Calculated properties

At the DFT-r2SCAN level, cubic NaAc2FeO6 (Fm-3m, #225) (remark: not the ground state) shows an electron effective mass of 1.44 m₀. According to rev-vdW-DF2, monoclinic AsCl5 (C2/m, #12) (under 1.5 GPa) has an electron effective mass of 0.40 m₀. At the rVV10 level, triclinic C10H12O8 (P-1, #2) (under 3 GPa) (remark: doubtful) shows an electron effective mass of 4.31 m₀. At the rev-vdW-DF2 level, trigonal WMo2Se4Te2 (P3m1, #156) (+3.6% strain along [11-20], no Poisson relaxation) shows an electron effective mass of 0.69 m₀. At the DFT-PBEsol level, RbLi3Ta4O12 (Im-3) (remark: doubtful) shows an electron effective mass of 0.48 m₀. According to r2SCAN+D4, monoclinic C2H6Zn (P21/c, #14) (under 2 GPa) has an electron effective mass of 0.93 m₀. At the DFT-PBEsol level, Bi2VAsO8 (I-4) shows an electron effective mass of 2.20 m₀. According to DFT-PBEsol, Cd3ZnSe3Te (Pm) has an electron effective mass of 0.06 m₀. At the EV93 level, orthorhombic Lu2TiNbO7 (Cmcm, #63) (remark: doubtful) shows an electron effective mass of 7.63 m₀. According to DFT-r2SCAN, monoclinic NaLiMgZrSe4 (P2/m, #10) (uniaxial strain ∥ [100]: -1%) has an electron effective mass of 0.49 m₀. At the DFT-PBEsol level, orthorhombic Pb2ZrTiO6 (Pmm2, #25) (-0.75% isotropic strain within the (001) plane) (remark: doubtful) shows an electron effective mass of 1.04 m₀. At the DFT (LDA) level, triclinic C14H10N4O4 (P-1, #2) shows an electron effective mass of 3.81 m₀. According to WC, rhombohedral Rb2PbSe2O8 (R-3m, #166) has an electron effective mass of 0.61 m₀. At the WC level, BaTeWO6 (P3) shows an electron effective mass of 2.49 m₀. At the SCAN+rVV10 level, monoclinic C12H9NOS2 (P21/c, #14) (remark: doubtful) shows an electron effective mass of 3.91 m₀. According to r2SCAN+rVV10, orthorhombic SnBr2 (Pnma, #62) (uniaxial strain ∥ [001]: +1.5%) has an electron effective mass of 0.61 m₀. According to r2SCAN+rVV10, C6H8I2N2Ni (P2/c) has an electron effective mass of 1.93 m₀. According to MVS, hexagonal Na3Ba3Sb2Bi (P-62m, #189) (under +2.4% shear between [11-20] and [0001]) has an electron effective mass of 0.35 m₀. According to SCAN, triclinic Ba4Ge2N4Br2ICl (P1, #1) has an electron effective mass of 0.45 m₀. As measured, SiO2 (amorphous) has an electron mass of 0.5 m_e (film, tunnelling effective mass, thermally grown thin oxide, Fowler-Nordheim tunnelling). At the DFT-PBEsol level, orthorhombic tridymite (SiO2) (C2221, #20) (uniaxial strain ∥ [100]: -1%) shows an electron effective mass of 0.55 m₀. At the DFT-PBEsol level, cubic MgTe (F-43m, #216) (under 3 GPa) shows an electron effective mass of 0.36 m₀. According to DFT-PBEsol, double perovskite LiLa2NbO6 has an electron effective mass of 2.05 m₀. According to HSE03, Cs2AuH5 (I4mm) (-2% biaxial strain in the (001) plane) has an electron effective mass of 0.73 m₀. At the r2SCAN+D3(BJ) level, monoclinic C2H4N4 (Cc, #9) (remark: doubtful) shows an electron effective mass of 9.17 m₀. According to DFT-r2SCAN, triclinic MgGa2SSe3 (P1, #1) has an electron effective mass of 0.23 m₀. At the DFT-PBEsol level, rhombohedral Mg3Pb5S8 (R3m, #160) (using the Mg3Cd5S8 cell parameters) shows an electron effective mass of 0.57 m₀. At the DFT-PBEsol level, ScTlF6 (R-3) shows an electron effective mass of 0.88 m₀. According to DFT-PBEsol, Cs2AgBiCl6 double perovskite (Fm-3m) has an electron effective mass of 0.37 m₀. At the rVV10 level, triclinic C4H10Se (P1, #1) (+1.5% isotropic strain within the (010) plane) (remark: doubtful) shows an electron effective mass of 0.94 m₀. In the lab, In2O3 (Ia-3) at ambient pressure shows an electron mass of 0.3 m_e (crystalline). At the DFT-PBEsol level, monoclinic In2O3 (C2/m, #12) (under 5 GPa) shows an electron effective mass of 0.13 m₀. At the DFT-r2SCAN level, orthorhombic ordered SrSe0.25Te0.75 (Cmmm, #65) (uniaxial strain ∥ [100]: -2.4%) (remark: doubtful) shows an electron effective mass of 0.36 m₀. According to DFT (LDA), C18H10Cl2P2 (P21/c) has an electron effective mass of 3.06 m₀.